Simulation summary

Q: What does r2SCAN meta-GGA give for brittle cleavage parallel to the (100) crystallographic plane of cubic intermetallic Pt₃Ti (Pm3̄m) (L12, cleavage-plane spacing 1.96 Å, Pt+Ti-terminated on one side and Pt-terminated on the other)?
A: The density of broken bonds is 52.0 per nm² and the longitudinal elastic stiffness along the plane's normal is 376 GPa.